Calculated properties

transition-state theory on HSE06-D3(BJ)//r²SCAN+rVV10 run on hydroxylated monoclinic HfO2(-111), with 2.3 terminal OH and 2.3 bridging OH per nm², reaction Mo(CO)6 → MoC6O6* (in which the surface's O-H bond parts), 1.31 nm² cell, gas at 10 Pa (remark: r2SCAN+rVV10 missed its lab check on sticking probabilities; the product can fall back, so it assumes a further step that takes 1 s) finished: log10(r_net / s⁻¹) per site at 150 °C, competing reactions neglected = -1.9, log10(r_net / s⁻¹) per site at 250 °C, competing reactions neglected = -4.5, log10(r_net / s⁻¹) per site at 350 °C, competing reactions neglected = -6.2, log10(r_net / s⁻¹) per site at 450 °C, competing reactions neglected = -7.4